Simulation summary

- low-density amorphous structure of InGaZnO4 at 4.75 grams per cubic centimetre, O atom (neighbours Ga at 1.82 Å (which has 4 O), Zn at 1.92 Å (4 O), In at 2.14 Å (6 O); 3.97 Å from the defect) at interstitial H (charge -1; as H on metal; nearest metals Zn at 1.7 Å, In at 1.8 Å, Zn at 2.9 Å, In at 3.2 Å and Ga at 3.3 Å): r2SCAN ΔSCF (remark: not checked against measurements; a learned potential made the glass; usually not the lowest form at this charge; without the cell's charged background, about 0.2 eV higher per unit of positive charge) ΔE_B(O 1s) with respect to the pristine-film O average -0.60 eV
- amorphous multicomponent oxide with In, Ga and Zn cations in a mole ratio of 2:1:2, O atom (neighbours Ga at 1.85 Å (which has 4 O), Ga at 1.87 Å (4 O), Zn at 2.09 Å (3 O); 3.16 Å from the defect) at an O vacancy (charge 0; the missing O was bonded to 1 In, 1 Ga and 2 Zn; nearest metals Zn at 1.6 Å, Ga at 1.8 Å, Zn at 1.8 Å, In at 2.9 Å and Zn at 3.4 Å): r2SCAN ΔSCF (remark: not checked against measurements; a learned potential made the glass) ΔE_B(O 1s) with respect to the pristine-film O average 0.11 eV
- bare MgO(100), O atom (in CHO2; bonded to C, and to Mg of the surface; accepting an H bond from O; one of 2 alike) of reacted HCOOH (split into CHO2 (on Mg) and H (on O)), coverage 0.71 per nm²: PBEsol ΔSCF on r2SCAN+rVV10 geometries (remark: not checked against measurements; other products may be lower) O 1s BE shift (reference: O attached to C in HCOOH vapor) -2.53 eV
- Mo(110), with half a layer of O in threefold hollows (2×1), O atom (bonded to H and C; donating an H bond to O) of intact adsorbed CF3COOH, coverage 0.89 per nm²: r2SCAN ΔSCF on r2SCAN+rVV10 geometries (remark: not checked against measurements; at best metastable, as a reacted form is lower) ΔBE(O 1s) vs. O bonded to H and C in CF3COOH(g), bare-surface work function added -3.11 eV, initial-state part of the O 1s shift (relative to O bonded to H and C in gaseous CF3COOH, after adding the adsorbate-free surface's work function) 0.44 eV, final-state (screening) part of the O 1s shift (relative to O bonded to H and C in gaseous CF3COOH, after adding the adsorbate-free surface's work function) -3.55 eV
- α-cristobalite SiO2(101) with 4.9 Q³ silanols/nm², O atom (in CHNO; bonded to C; accepting 2 H bonds from O) of reacted HNCO (turned into CH2NO2 (with OH from the slab, on Si)), adsorption density 0.61 nm⁻²: r2SCAN ΔSCF on r2SCAN+rVV10 geometries (remark: not checked against measurements; other products may be lower) O 1s BE shift (reference: O attached to C in HNCO vapor) -2.47 eV, O 1s initial-state shift vs. C-bound O in HNCO(g) -1.03 eV, final-state component ΔE_final of the O 1s shift from O bonded to C in HNCO gas -1.44 eV
- amorphous multicomponent oxide with In, Ga and Zn cations in a mole ratio of 4:1:1, hydroxyl's O at interstitial H (charge +1): LAK ΔSCF on r2SCAN geometries (remark: a learned potential made the glass; without the cell's charged background, about 0.2 eV higher per unit of positive charge; some sites aren't minima in HSE06; some sites include a lasting rearrangement of the glass) O 1s XPS binding-energy shift from the element's mean in the defect-free film (16-site average) 1.65 eV, O 1s core-level shift (CLS) from the mean O 1s BE of the defect-free film, minimum across 16 sites 0.99 eV, highest O 1s core-level shift among 16 sites, relative to the mean O 1s binding energy of the defect-free film 2.51 eV, O 1s BE shift vs. the defect-free film's O mean (average of the 3 sites with 2 In as bonded neighbors) 1.28 eV, ΔE_B(O 1s) averaged over the 5 sites with a first coordination shell of 2 In and 1 Zn, measured from the mean O value in the film without defects 1.66 eV, O 1s BE shift vs. the defect-free film's O mean (average of the 5 sites with 3 In as bonded neighbors) 1.85 eV
- m-HfO2(001) on a-SiO2, O atom (bonded to 2 Si at 1.69 to 1.70 Å and 1 Hf at 2.32 Å; 6.4 Å from the defect's centre; 0.6 Å into the amorphous SiO2 from the interface) at interstitial H (charge +1; 0.4 Å into the amorphous SiO2 from the interface) in a stack: r2SCAN ΔSCF on HSE06 geometries (remark: atoms' shifts narrowly missed their lab check; one small model of the interface; includes this model's interface dipole) ΔBE of O 1s (reference: mean line inside monoclinic HfO2, defect absent) 2.34 eV
- amorphous In-Ga-Zn oxide (In:Ga:Zn = 5:1:3), O atom (neighbours Ga at 1.81 Å (which has 4 O), Zn at 1.92 Å (4 O), In at 2.11 Å (5 O); 2.8 Å from the defect) at an O vacancy (charge 0; the missing O was bonded to 2 In, 1 Ga and 1 Zn; nearest metals Ga at 1.8 Å, In at 2.1 Å, In at 2.1 Å, Zn at 2.5 Å and Ga at 3.5 Å): r2SCAN ΔSCF (remark: not checked against measurements; a learned potential made the glass) ΔE_B(O 1s) with respect to the pristine-film O average 0.34 eV
- Ru(0001), with a full layer of H in fcc hollows, O atom (in H2O2; bonded to H and O, and to Ru of the surface) of reacted O3 (split into H2O2 (with H2 from the slab, on Ru) and O (on Ru)), coverage 0.99 per nm²: RPBE ΔSCF on r2SCAN+rVV10 geometries (remark: not checked against measurements; other products may be lower) ΔE_B(O 1s) vs. O bonded to O in O3(g), Φ of the adsorbate-free surface added -3.89 eV
- a-In-Zn-O (cation ratio In:Zn = 1:3), O atom (neighbours Zn at 1.94 Å (which has 4 O), Zn at 2.00 Å (4 O), In at 2.12 Å (6 O), In at 2.15 Å (6 O)), pristine structure from quench run 4: r2SCAN ΔSCF (remark: not checked against measurements; a learned potential made the glass) ΔE_B(O 1s) with respect to the pristine-film O average 0.20 eV
- HfO2/SiO2 gate stack on Si(110), added O atom (bonded to 3 Hf at 2.02 to 2.24 Å; 0.8 Å into the amorphous HfO2 from the SiO2/HfO2 interface nearest the channel's lower face) at interstitial O (charge -2; 0.8 Å into the amorphous HfO2 from the SiO2/HfO2 interface nearest the channel's lower face) in a stack: r2SCAN ΔSCF on HSE06 geometries (remark: atoms' shifts narrowly missed their lab check; one small model of the interface; includes a wider rearrangement of the stack; includes this model's interface dipole) O 1s BE shift vs. the mean BE inside defect-free a-SiO2 on the channel's top surface -2.27 eV
- hydroxylated monoclinic HfO2 (-111) facet with 2.3 terminal OH and 2.3 μ-OH groups per nm², O atom (in C2H7HfNO; bonded to H and Hf) of the adsorbed product of the step (O)2Hf(NMe2)2* + H2O → (O)2Hf(NMe2)(OH)* + HNMe2 (earlier: Hf(NMe2)4 binds at O-H and loses NMe2 as HNMe2, then the grafted group loses NMe2 as HNMe2 to another O-H), adsorption density 0.76 nm⁻²: r2SCAN ΔSCF on r2SCAN+rVV10 geometries (remark: not checked against measurements; the product may have lower forms) O 1s CLS relative to O coordinated to 2 H in an isolated H2O molecule -3.27 eV, initial-state O 1s chemical shift referenced to O bonded to 2 H atoms in the free H2O molecule -0.39 eV, final-state component ΔE_final of the O 1s shift from O bonded to 2 H in H2O gas -2.88 eV
- β-Ga2O3, C_O center, charge 0, on the O site with 3 Ga at 1.84 to 1.94 Å, atom: O with 1 C at 1.62 Å and 3 Ga at 1.97 to 2.19 Å, 1.6 Å from the defect: HSE06 ΔSCF on r2SCAN geometries (remark: such values missed their lab check) oxygen 1s core-electron binding energy minus its value at the same site in the defect-free lattice 1.64 eV, O 1s binding energy minus its site-averaged value in the defect-free lattice 1.77 eV
- tetragonal GeO2, Hf_Ge center, charge 0, atom: O with 2 Ge at 1.86 to 1.87 Å and 1 Hf at 2.03 Å, 2.0 Å from the defect: HSE06 ΔSCF on r2SCAN geometries (remark: such values missed their lab check) O 1s core-level binding energy shift from the defect-free crystal -0.29 eV
- amorphous multicomponent oxide with In, Ga and Zn cations in a mole ratio of 3:1:2, O atom (neighbours Zn at 1.95 Å (which has 4 O), Zn at 2.14 Å (4 O), In at 2.16 Å (5 O), In at 2.25 Å (5 O); 2.63 Å from the defect) at an O vacancy (charge 0; the missing O was bonded to 1 In and 3 Zn; nearest metals In at 1.7 Å, Zn at 2.0 Å, Zn at 2.3 Å, Zn at 2.5 Å and Zn at 3.4 Å): HSE06 ΔSCF on r2SCAN geometries (remark: not checked against measurements; a learned potential made the glass; it may ionize in a larger cell) ΔE_B(O 1s) with respect to the pristine-film O average -0.21 eV
- amorphous HfO2 on amorphous Al2O3, O atom (bonded to 3 Hf at 2.05 to 2.14 Å; 3.8 Å from the defect's centre; 4.1 Å into the amorphous HfO2 from the interface) at interstitial H (charge -1; 4.2 Å into the amorphous HfO2 from the interface) in a stack: PBEsol ΔSCF on HSE06 geometries (remark: atoms' shifts narrowly missed their lab check; one small model of the interface; includes a wider rearrangement of the stack) O 1s binding energy shift with respect to the same atom without the defect -0.01 eV, contribution of initial-state effects to the oxygen 1s XPS shift compared with the same atom without the defect -0.03 eV, screening part of the defect-induced O 1s core-level shift (same atom, with vs. without the defect) 0.02 eV
- Al2O3 on SiO2 (both amorphous), O atom (bonded to 2 Si at 1.62 to 1.63 Å with an angle of 135°; 6.1 Å into the amorphous SiO2 from the interface) in a stack: PBEsol ΔSCF on HSE06 geometries (remark: atoms' shifts narrowly missed their lab check; one small model of the interface; includes this model's interface dipole) ΔBE(O 1s) vs. the amorphous Al2O3 interior mean 0.69 eV, ΔE_B(O 1s, initial state) relative to the amorphous Al2O3 interior mean 0.04 eV, final-state screening component of the O 1s XPS shift from the mean line in the bulk-like region of the amorphous Al2O3 0.65 eV
- a-In-Ga-O (cation ratio In:Ga = 1:2), O atom (neighbours Ga at 1.88 Å (which has 5 O), Ga at 1.91 Å (5 O), In at 2.02 Å (5 O); 2.51 Å from the defect) at an O vacancy holding one H (charge -1; as H on metal; the missing O was bonded to 2 In and 2 Ga; nearest metals Ga at 1.9 Å, Ga at 2.4 Å, In at 2.5 Å, In at 2.6 Å and In at 2.7 Å): r2SCAN ΔSCF (remark: not checked against measurements; a learned potential made the glass; metals trap two of the electrons, and in HSE06 such forms are almost never as stable as charge +1; without the cell's charged background, about 0.2 eV higher per unit of positive charge) ΔE_B(O 1s) with respect to the pristine-film O average -0.24 eV
- Al2O3 on InGaZnO4 (both amorphous), O atom (bonded to 3 Al at 1.77 to 1.97 Å; 4.0 Å into the amorphous Al2O3 from the interface) in a stack: PBEsol ΔSCF on HSE06 geometries (remark: atoms' shifts narrowly missed their lab check; one small model of the interface; the band offset between the layers probably has the wrong sign) ΔBE(O 1s) vs. the amorphous InGaZnO4 interior mean 1.03 eV, ΔE_B(O 1s, initial state) relative to the amorphous InGaZnO4 interior mean -0.31 eV, final-state screening component of the O 1s XPS shift from the mean line in the bulk-like region of the amorphous InGaZnO4 1.34 eV
- bare RuAl(110), O atom (bonded to C, and to Al and Ru of the surface) of intact adsorbed CF3COOH, coverage 1.00 per nm²: r2SCAN ΔSCF on r2SCAN+rVV10 geometries (remark: not checked against measurements) ΔE_B(O 1s) relative to C-bonded O in CF3COOH gas with the surface's pre-adsorption work function added -3.33 eV, ΔBE_initial(O 1s) vs. O bonded to C in CF3COOH(g), with Φ of the adsorbate-free surface added 0.76 eV, O 1s BE shift due to final-state effects, referenced to O bound to C in CF3COOH vapor (WF of the adsorbate-free surface added to the BE) -4.09 eV
- HfO2/InP(001) stack (In-terminated substrate), O atom (bonded to 3 Hf at 2.10 to 2.21 Å; 5.5 Å into the amorphous HfO2 from the interface) in a stack: r2SCAN ΔSCF on HSE06 geometries (remark: atoms' shifts narrowly missed their lab check; one small model of the interface) ΔBE(O 1s) vs. the amorphous HfO2 interior mean -0.25 eV
- Si0.5Ge0.5(100)-(2×1), with one H on each dimer atom, O atom (in C4H12HfO4; bonded to C and Hf; O-C 1.40 Å, O-Hf 1.92 Å; one of 2 alike) of reacted Hf(OMe)4 (inserted into a surface Ge-Si bond), coverage 0.82 per nm²: PBEsol ΔSCF on r2SCAN+rVV10 geometries (remark: not checked against measurements; one random arrangement of the alloy; other products may be lower) O 1s core-electron binding energy shift (ΔCEBE) relative to O bonded to both C and Hf in gas-phase tetramethoxyhafnium -0.43 eV
- SiO2 on 4H-SiC(0001) and (000-1), O atom (bonded to 2 Si at 1.61 to 1.67 Å with an angle of 118°; 1.7 Å from the defect's centre; 3.0 Å into the amorphous SiO2 from the interface at the Si face (0001) of 4H-SiC) at a Si dangling bond (backed by three O) (charge 0; spin moment 1 μB; 4.6 Å into the amorphous SiO2 from the interface at the Si face (0001) of 4H-SiC) in a stack: PBEsol ΔSCF on HSE06 geometries (remark: atoms' shifts narrowly missed their lab check; one small model of the interface; the mean of any spin-split line) O 1s XPS peak shift toward higher binding energy from the average position inside the amorphous SiO2 before the defect is introduced -0.34 eV
- C (space group Fd-3m), O on C's site, charge -2, atom: O with 2 C at 1.37 Å, part of the defect: r2SCAN ΔSCF (remark: such values missed their lab check) O 1s binding energy minus that of interstitial oxygen in charge state 0 -2.09 eV, O 1s initial-state CLS vs. O_i (q = 0) -1.40 eV, final-state contribution to the O 1s core-level shift relative to interstitial O in charge state 0 -0.69 eV